DFT results

tetragonal ZnLi₂SiS₄ in I4̄
functional: r2SCAN+rVV10
theoretical minimum direct band gap: 3.81 eV

monoclinic MoTa₆ in C2/m
functional: r2SCAN meta-GGA
mass density: 15.90 g/cm^3
energy above the convex hull of competing phases: 9 meV atom⁻¹
E_coh per atom: 7.64 eV atom⁻¹
DOS at the Fermi level: 1.04 per eV per atom